First-principles data

AlB2-type vanadium diboride (P6/mmm, hexagonal), Gd-for-vanadium substitution, 1 in every 8 substituted / PBEsol+DMFT / max. long-lived d moment (PM state) 0.183 μ_B / instantaneous d-shell moment (maximum over sites) 1.784 μ_B
Ni3Sn2Sb (Cmcm, orthorhombic), (100) slab, 5.9 Å thick / EV93 / work function 3.87 eV
MnReIr8 (P4/m, tetragonal) / r2SCAN / ρ 20.83 g/cm3 / average distance from each atom to its closest neighbor 2.685 angstrom / cell parameter a 6.070 angstrom / lattice constant c 3.849 angstrom / average distance d_avg from Mn to the 12 nearest atoms 2.734 angstrom / average distance d_avg from Re to the 12 nearest atoms 2.694 angstrom
Ba3Nb2SnO9 (P-3m1) / SevenNet-0 (machine-learned potential) / isotropic aggregate V_S 3.264 km s⁻¹ / Debye temperature (elastic) 441.4 K